Computed values

product complex for the gas-phase ligand-exchange reaction Mo(CH3)3F3 + Al(CH3)3 → Mo(CH3)4F2 + Al(CH3)2F, singlet spin state
functional: PBE0-D3(BJ)//ωB97X-D3(BJ)
remark: not checked against measurements
ΔH_298 with respect to the isolated reactants: -174.3 kJ mol⁻¹

monoclinic ZrO2 (P21/c), Nb on Zr's site next to interstitial H, charge +1, spin 1/2, about C1 symmetry, nucleus: Nb with 7 O at 2.05 to 2.21 Å and 1 H at 2.34 Å, part of the defect and with the most spin
functional: HSE
remark: transition-metal guests' couplings missed their lab check; much of the isotropic part may be the PAW potential's error; the PAW potential put a test molecule's isotropic part far off; the orbital term is left out, and may be large
isotropic part of the ⁹³Nb hyperfine tensor: -260 MHz